Computed values

Formula	System	Theory	Remark	Si 2p3/2 BE (vs. E_vac of the adsorbate-free surface, one-point calibration to experiment) [eV]	E_B(Si 2p3/2) − E_B(substrate Si 2p3/2) [eV]
clean Si(100)-p(2×2) with buckled dimers	surface Si atom (bonded to 3 Si, and to Cl of the adsorbate; 0.4 Å below the adsorbate-free surface's top heavy atom; one of 2 alike) beside intact adsorbed AlCl3, 0.85 nm⁻² coverage	HSE06 ΔSCF on r2SCAN+rVV10 geometries	its lab check passed, but had no case like this	105.24	0.94